Compound, System, Theory, Remark, E_vac at the face with positive polarisation charge referenced to E_vac at the face with negative polarisation charge [eV]
"freestanding (101)-oriented Hf0.5Zr0.5O2 thin film 16 cation layers thick, cut from the ferroelectric orthorhombic Pca2_1 phase", "P_s along c, interleaved Hf and Zr atomic layers, nothing adsorbed", LDA on r2SCAN+rVV10 geometries, not checked against measurements; it may have no barrier to the lower form; only metastable, -3.67